First-principles data

Calculations on CCr₃ (space group Immm) with HSEsol yield an atomic volume of 9.7 Å³/atom.

With WC, we obtain for rutile F₂Mg a theoretical Eg (direct) of 6.991 eV. Experimentally, F2Mg (P42/mnm) has a band gap of 12.0 eV.

Calculations on AsGa₃InSb₃ (space group Pm) with r2SCAN (remark: doubtful: the gap is so narrow that the bands may be inverted) yield a CBM effective mass of 0.03 m_e.

Calculations on Cd₄SSe₂Te (space group I-4) with r2SCAN yield a heat of formation of -0.71 eV/atom.